Calculated properties

Within the study of adsorption in HSE06 (starting from r2SCAN+rVV10's structures), the (20-1) surface of Tl2Sn2S3 [C2/c] (remark: at this coverage) is found to have a ΔE_H* (HSE06) of 1.02 eV.